Computed values

DFT (r2SCAN) run on (001)-oriented triclinic Ta7(P2O7)8 surface (P-1) finished: E_surf = 0.74 J/m^2